* α-cristobalite SiO2(101) with 4.9 single silanols per nm², band of the rock of CH3 bonded to N (mixed with the antisymmetric N-C stretch of CH3 bonded to N; the 4th highest in wavenumber of 4 such; 4 modes per cell) at the reacting site after the step O-H* + SiMe2(NMe2)2 → O-SiMe(NMe2)2* + CH4, 1.6 nm² cell: DFT-PBEsol (remark: not checked against measurements; the product may have lower forms; rough, from few k-points) infrared intensity (per cell, summed over both in-plane directions) 12 km/mol